Compound & Symmetry & Method & Result \\
\hline
Ag₃AsBr₆ & R-3, #148 & r2SCAN & calculated band gap 1.97 eV \\
Ca3InS4 & I4/mmm & r2SCAN+rVV10 & width of the clear window above the lowest plasmon 1.10 eV; width of the hyperbolic range of photon energy 1.11 eV; chroma C* 11; lightness L* 47; redness a* -3; yellowness b* -11 \\